Simulation summary

| Compound | Symmetry | System | Functional | Result |
|---|---|---|---|---|
| PtFe2 | C2/m | - | PBE | mean distance from the Fe site to its 12 nearest neighbours 2.658 Å |
| CuO | - | sheet, +2.4% uniaxial strain in its plane, at right angles to a shortest lattice vector | LDA | calculated band gap 0.00 eV |